DFT results

Q: What does r²SCAN with half a core hole give for an O atom (neighbours Ga at 2.05 Å (which has 6 O), In at 2.11 Å (6 O), In at 2.15 Å (3 O), In at 2.25 Å (5 O); 2.14 Å from the defect) at an O vacancy (charge 0; the missing O was bonded to 3 In and 1 Ga; nearest metals In at 1.7 Å, In at 2.2 Å, Ga at 2.2 Å, In at 2.3 Å and Ga at 3.5 Å) in non-crystalline InGaZnO<sub>4</sub> (1 eV broadening, energy scale calibrated to ZnO's measured peak) (remark: not checked against measurements; a learned potential made the glass; it may ionize in a larger cell)?
A: The peak cross-section of the O K-edge absorption (1st of 2 peaks) is 1.20 Mb and the peak cross-section of the O K-edge absorption (2nd of 2 peaks) is 0.75 Mb.

Q: What does harmonic transition-state theory on rev-vdW-DF2 give for the reaction MoF6* + H* → MoF5* + HF* on Si-terminated tetragonal MoSi2(112) precovered with 7.3 H per nm² (1.24 nm² cell) (remark: this method missed its lab check on clean surfaces' barriers; the surface itself rearranges; the layer rearranges into a higher form than its reference, and a lower one may exist; a ligand has nearly left the adsorbed molecule; a lower path, on which other bonds change too, may exist; may be too fast, as any rise to the separated fragments isn't counted)?
A: The log10 of the forward rate constant in s⁻¹ (200 °C, per site at unit coverages) is -9.6, the log10 of the forward rate constant in s⁻¹ (300 °C, per site at unit coverages) is -5.5 and the log10 of the forward rate constant in s⁻¹ (400 °C, per site at unit coverages) is -2.6.

Q: What does B2GP-PLYP-D3(BJ)//ωB97X-D3(BJ) give for the gas-phase dissociation CNMe → CH2NC + H (parent molecule: methyl isocyanide) (remark: not checked against measurements)?
A: The bond dissociation energy at 0 K is 3.98 eV.

Q: What does PBEsol ΔSCF on r²SCAN+rVV10 geometries give for a surface Hf atom (bonded to 6 O, and to N of the adsorbate; 3.2 Å below the adsorbate-free surface's top heavy atom) beside intact adsorbed NMe3 on amorphous HfO<sub>2</sub> with 6.7 OH groups/nm² (coverage 0.84 per nm²) (remark: its lab check passed, but had no case like this; one small patch, and a learned potential made the glass; its calibration, in a metal, may not carry over; less sure for a transition metal in a compound)?
A: The core-level Hf 4f7/2 binding energy (from the vacuum level of the adsorbate-free surface, calibrated to one measured line) is 20.41 eV.

Task: estimate the ωB97M-V//ωB97X-D3(BJ) result for the gas-phase dissociation SnCl3(StBu) → SnCl2(StBu) + Cl (remark: not checked against measurements).
Answer: bond dissociation energy at 0 K 3.63 eV

Q: What does r²SCAN+rVV10 give for t-phase HfO<sub>2</sub> (P42/nmc) with 3.12% Sr (cation-site basis) and 1.56% compensating O vacancies (O-site basis) (clamped to the polar phase's (001) plane at -3% biaxial strain, in its own lowest orientation, one quasi-random Hf31SrO63 cell) (remark: not checked against measurements; the tetragonal cell is distorted, and is tetragonal only on average)?
A: The shortest edge of the pseudocubic cell is 4.872 Å, the middle edge of the pseudocubic cell is 5.086 Å and the longest edge of the pseudocubic cell is 5.249 Å.

Task: estimate the DFT (r2SCAN) result for B on Ga's site next to F on N's site in wurtzite GaN (space group P63mc) (charge 0) (remark: such values missed their lab check).
Answer: initial-state N 1s binding-energy shift from the perfect crystal (mean over 3 atoms 1.9 Å from the defect's centre) 0.12 eV and initial-state N 1s binding-energy shift from the perfect crystal (one atom 3.7 Å from the defect's centre) -0.21 eV

Q: What does RPBE//rev-vdW-DF2 give for Al(CH<sub>3</sub>)<sub>3</sub>* dissociation into Al(CH<sub>3</sub>)<sub>2</sub>* and CH<sub>3</sub>* on Al-precovered Ru(0001) (13.8 Al/nm²) (1.02 nm² cell) (remark: an adsorbed state may be short-lived; the surface itself rearranges; the reactant is unbound in this method, so this means little)?
A: The activation barrier from the adsorbed reactant is 0.13 eV.